Calculated properties

| Formula | Case | Theory | Remark | Result |
|---|---|---|---|---|
| CH3OH* → CH2OH* + H* on Ru(0001) precovered with 5.9 CH3/nm² | 1.02 nm² surface supercell | RPBE//rev-vdW-DF2 | - | Ea of the reverse step, with the products adsorbed apart as the reference 0.94 eV; change in transition-state energy from the clean surface, with both energies relative to the gas 0.38 eV |
| SiH4* dissociating into SiH3* and H* on Ru/Si-terminated RuSi (CsCl type) (110) precovered with 6.2 CO per square nanometre | 0.97 nm² surface supercell | r²SCAN+rVV10//rev-vdW-DF2 | the same calculation in rev-vdW-DF2 missed its lab check on clean surfaces' barriers | Ea of the reverse step, with the products adsorbed apart as the reference 1.06 eV; transition-state energy referenced to the vapour-phase reactant -0.48 eV; change in transition-state energy from the clean surface, with both energies relative to the gas 0.86 eV |
| SiH4(a) → SiH3(a) + H(a) on Si-terminated NbSi2(10-12) predosed to a coverage of 16.9 Nb atoms/nm² | 1.53 nm² surface supercell | r²SCAN+rVV10//rev-vdW-DF2 | the same calculation in rev-vdW-DF2 missed its lab check on clean surfaces' barriers; the surface itself rearranges; the layer rearranges into a lower form than its reference; an adsorbed state may be short-lived; counts from the reactant's rearranged layer; the layer is metastable | Ea of the reverse step, with the products adsorbed apart as the reference 0.94 eV |